First-principles data

compound & functional & form. energy w.r.t. the atom in c-Si [eV] \\
\hline
Si diffusion step under +1.5% strain at the rough interface of SiO$_{2}$ on (001)-oriented silicon (O-Si⁴⁺-O route around site 8, Si-O-Si bridges at 128° and 133°) & r²SCAN (VASP, on a learned potential's structure) & 2.50 \\